First-principles data

- intact Si–O bond near the interface between SiO$_2$ and Si(001), 0.5 Å into the Si from interface 1, total charge 0, reaction: Si-O + H2 → Si-H + H-O: r2SCAN (remark: one path at one site in one model; only H's modes are counted; not checked against measurements) ΔE$_{ZPE}$‡ (forward, H) 0.003 eV, ZPE correction to the forward barrier (D) 0.002 eV, ΔZPE of the reverse barrier with hydrogen -0.144 eV, ΔZPE‡_rev (D) -0.102 eV, zero-point energy correction to the reaction energy, with hydrogen 0.147 eV, zero-point energy correction to the reaction energy, with deuterium 0.104 eV